SrBe2PAs (I4mm); HSE; volume per atom 17.5 Å^3/atom
Ti4IrPt3Ge4 (P-43m); HSE; DOS near E_F (about ±0.4 eV) 0.511 states/eV per atom
GaIn2N3 (No. 164), -2% (0001) biaxial strain; PET-OMat-S+D3(BJ) (machine-learned potential); strain energy 12.69 meV atom⁻¹; ⟨σ_∥⟩ (tension positive) -8.967 GPa
BaMgO2 (No. 63); PET-OMAD-S (machine-learned potential); volume per atom 15.6 Å^3/atom